DFT results

Within RPBE-D3//r2SCAN+rVV10, AlCl3 on hydroxylated β-Ga2O3(010) carrying 5.8 on-top and 5.8 bridging OH groups per square nanometre (intact molecule, surface coverage 0.73 nm^-2) (remark: not checked against measurements; counts from the monomer, though the vapour can be largely dimers; at best metastable, as a reacted form is lower in r2SCAN+rVV10) is found to have an energy of adsorption, negative when adsorption is favorable of -1.93 eV.

a Si dangling bond (backed by two O and one Ge) near the interface of SiO2 on Ge(001) (distance from interface 2 into the amorphous SiO2: 1.1 Å) was studied in TASK (remark: one site in one model; one charge is only metastable; a nearby site is lower; a lower state of another sort isn't counted; the same calculation in HSE06 missed its lab check), where its defect level (+1/0) above EV of germanium equals 0.78 eV and its defect level (0/-1) above EV of germanium equals 0.96 eV.

a single Cu adatom on Ru(0001) with Mo in a quarter of its top layer was studied in r2SCAN+rVV10 (remark: the added element's arrangement is assumed), where its minimum adatom–Ru distance at the TS of the lowest-barrier hop equals 2.41 Å, its height above the topmost atom of the clean surface at the saddle point of the lowest-barrier hop equals 2.00 Å, its q_Bader at the saddle point of the easiest hop equals -0.01 e and its adatom local spin magnetic moment, magnitude, by Hirshfeld analysis at the saddle of the minimum-barrier hop equals 0.00 μB.

SiCl3N(CH3)2 on Si-terminated Mo3Si(110) was studied in optB88-vdW//rev-vdW-DF2 (remark: the same calculation in rev-vdW-DF2 missed its lab check on binding energies; an adsorbed state has a lower form, perhaps behind a barrier), where its harmonic ΔG_ads at 200 °C, 10 Pa equals 0.46 eV, its harmonic ΔG_ads at 300 °C, 10 Pa equals 0.73 eV and its harmonic ΔG_ads at 400 °C, 10 Pa equals 1.00 eV.

the reaction Nb(CH3O)3* → Nb(CH3O)2* + CH3O* on Si-terminated NbSi2(10-12) was studied in rev-vdW-DF2 (remark: the surface itself rearranges), where its breaking Nb-O bond distance at the TS equals 2.65 Å, its ν_imag of the transition state (magnitude, slab frozen) equals 120 1/cm, its Q_ads^TS (Bader, net) equals -0.48 e and its ZPVE correction to the forward barrier height equals -0.02 eV.

interstitial O in amorphous In-Ga-Zn oxide (In:Ga:Zn = 4:1:1) (at a site where it rests at charge 0 as a peroxide ion, with O bonded to In at 2.22 Å, In at 2.30 Å, In at 2.30 Å, and O bonded to In at 2.16 Å, In at 2.17 Å) was studied in DD-PBE0 (remark: a learned potential made the glass; not checked against measurements, and a related check on crystals missed; one site in one model; includes a lasting rearrangement of the glass), where its (0/-2) charge transition level below the CBM equals 0.90 eV and its (0/-2) charge transition level above the VBM equals 1.96 eV.

An ordered monolayer of the alkyne C8H6 (Si-H* + R-C≡CH → Si-CH=CHR*, R = phenyl) on hydrogen-terminated silicon (111) surface with a single hydrogen atom on every outermost silicon atom (packing density 5.21 molecules/nm², 2 per supercell) was studied in rev-vdW-DF2 (remark: this kind of calculation missed its lab check; such changes were mostly too negative), where its WF shift vs. uncoated substrate (flat-band vacuum-level step) equals -1.15 eV.

He migration by the interstitial mechanism in Rh (space group Fm-3m) (path: the lowest for long-range travel) was studied in RPBE, where its migration energy ΔEm equals 0.15 eV.

Within r2SCAN on HSE06 geometries, Cr incorporated on the Si sublattice in β-silicon nitride (space group P63/m, No. 176) (charge -1, spin 3/2, about Cs symmetry, nucleus: Si with 4 N at 1.68 to 1.74 Å, 3.1 Å from the atom with the most spin) is found to have a site spin magnetisation (Voronoi-cell integration) of 0.013 electrons.

Within r2SCAN with semicore states, an In atom (bonded to 6 O at 2.09 to 2.51 Å) in amorphous InGaZnO4 (melt-quench model no. 8, without defects) (remark: such values missed their lab check, which had only other elements; a learned potential made the glass) is found to have a ¹¹⁵In NQCC (C_Q) of -288 MHz.

rocksalt-structured Al0.67Sc0.33N with substitutional Y at a cation fraction of 4.17% (zero stress, one Al30Sc16Y2N48 special quasirandom structure (SQS)) was studied in r2SCAN+rVV10, where its crystal volume per cation-sublattice site equals 19.29 Å³.

Within rev-vdW-DF2, SiMe3F adsorbed on bare TiN(100) (intact molecule, surface coverage 0.86 nm^-2) is found to have a shortest adsorbate–surface F–Ti distance of 2.32 Å.